V2MoMn (F-43m, no. 216) was studied in DFT (r2SCAN), where its lattice constant a equals 5.923 Å, its density equals 8.079 g/cm³, its mean distance to the nearest neighbour equals 2.565 Å and its shortest distance between two atoms equals 2.565 Å.
Within DFT (r2SCAN), ScAgSnS4 (Imma, no. 74) is found to have a lattice constant a of 7.580 Å, a lattice constant b of 7.641 Å and a lattice constant c of 10.77 Å.
Within DFT-PBEsol, BaAg4 (Fmmm, no. 69) is found to have a lattice constant a of 6.468 Å, a lattice constant b of 6.471 Å, a lattice constant c of 11.38 Å, a density of 7.935 g/cm³, a mean distance to the nearest neighbour of 2.866 Å and a mean distance from Ba to its 16 nearest neighbours of 3.575 Å.
Ga substituting for In (6-fold site) in LaPdIn4 (P21/m) (1 in 16) was studied in DFT (r2SCAN), where its lattice constant a equals 4.571 Å, its lattice constant b equals 7.367 Å, its lattice constant c equals 8.818 Å, its mean distance from the doped site to its 6 nearest neighbours equals 3.112 Å and its change in volume per atom equals -0.841 %.
W3MoS6Se2 (P-6m2, no. 187) was studied in r²SCAN+rVV10, where its lattice constant a equals 3.202 Å and its lattice constant c equals 25.28 Å.
Within DFT (r2SCAN), Li substituting for Nb in rhombohedral KNbO3 (R3m) (1 in 7) is found to have a lattice constant a of 5.714 Å, a lattice constant c of 7.026 Å, a mean distance from the doped site to its 6 nearest neighbours of 2.142 Å and a change in volume per atom of 1.790 %.
Y2SSe2 (Immm, no. 71) was studied in DFT (r2SCAN), where its lattice constant a equals 3.987 Å, its lattice constant b equals 5.671 Å and its lattice constant c equals 12.34 Å.
half-Heusler NaCdAs was studied in DFT (r2SCAN), where its lattice constant a equals 6.551 Å, its density equals 4.970 g/cm³, its mean distance to the nearest neighbour equals 2.837 Å and its shortest distance between two atoms equals 2.837 Å.
A Ta_W center in WMo2Cr (P4mm, no. 99) (1 in every 8 substituted) was studied in DFT (r2SCAN), where its lattice constant a equals 3.090 Å, its lattice constant c equals 6.178 Å, its mean distance from the doped site to its 14 nearest neighbours equals 2.870 Å and its change in volume per atom equals 0.364 %.
Within DFT (r2SCAN), Cd substituting for Tl in MgTlF3 (Pm-3m) (1 in 8) is found to have a lattice constant a of 4.071 Å, a mean distance from the doped site to its 12 nearest neighbours of 2.852 Å and a change in volume per atom of -0.696 %.
A S_I center in Ba4N2HI (R-3m, no. 166) (1 in every 4 substituted) was studied in DFT (r2SCAN), where its lattice constant a equals 4.145 Å, its lattice constant c equals 44.15 Å, its mean distance from the doped site to its 6 nearest neighbours equals 3.358 Å and its change in volume per atom equals -1.923 %.
A (11-20) film of LaIrZn (about 11 Å thick) was studied in DFT-PBEsol, where its lattice constant a equals 3.952 Å, its lattice constant b equals 7.472 Å, its mean distance to the nearest neighbour equals 2.634 Å and its height between the outermost atoms equals 8.895 Å.
Within hybrid DFT (HSE06), an As_S center in Rb2NiS2 (Immm, no. 71) (x_As = 25%) is found to have a lattice constant a of 3.522 Å, a lattice constant b of 7.461 Å, a lattice constant c of 9.983 Å, a mean distance from the doped site to its 2 nearest neighbours of 2.295 Å and a change in volume per atom of 4.592 %.
A Li_Na center (4-fold site) in Na2Ga2O2SSe (Pm, no. 6) (1 in every 8 substituted) was studied in DFT (r2SCAN), where its lattice constant a equals 5.595 Å, its lattice constant b equals 3.717 Å, its lattice constant c equals 7.297 Å, its mean distance from the doped site to its 2 nearest neighbours equals 1.982 Å and its change in volume per atom equals -0.742 %.
A Mg_Pd center in VPd3 (Pm-3m, no. 221) (1 in every 24 substituted) was studied in DFT (r2SCAN), where its lattice constant a equals 3.890 Å, its mean distance from the doped site to its 12 nearest neighbours equals 2.769 Å and its change in volume per atom equals 0.648 %.
A Ga_Mg center in pseudobrookite MgTi2O5 (x_Ga = 16.7%) was studied in DFT (r2SCAN), where its lattice constant a equals 3.727 Å, its lattice constant b equals 9.718 Å, its lattice constant c equals 10.04 Å, its mean distance from the doped site to its 6 nearest neighbours equals 2.030 Å and its change in volume per atom equals 0.100 %.